compound; space group; theory; result
Na5Mn4Fe2Sb6; P1; DFT-r2SCAN; "largest atomic magnetic moment 4.17 μB; saturation magnetization 0.00 T; energy by which FM order is favored over the best competing order -202 meV per magnetic atom"
Fe2PtGa; F-43m; DFT-r2SCAN; ΔEf -0.3 eV per atom